crystal  space group  case  method  remark  result
RuPdZnPb  P4mm  +1.6% biaxial strain in the (001) plane  GGA-PBEsol  without LO-TO splitting  highest-frequency Γ mode without LO–TO splitting 182 cm^-1
InB7N8  Cmm2  -  GFN1-xTB (tight binding)  doubtful: it relaxed to a cell whose proportions differ from the given one's by over 8%; without LO-TO splitting  highest-frequency Γ mode without LO–TO splitting 1427 cm^-1
NbWHf2O8  Cm  -  GGA-PBEsol  -  average volume per atom 13 Å³ per atom
SrCuFeF6  P-31c  -  PBE+U  -  ΔHf -2.9 eV per atom